ordered Hf0.25Zr0.25Ti0.5Si2 in Cm, #8
functional: rev-vdW-DF2
remark: doubtful: it includes the strain energy of another functional's geometry
enthalpy of mixing ΔH_mix from the Amm2 end members HfTiSi4 and ZrTiSi4: 0.186 meV per atom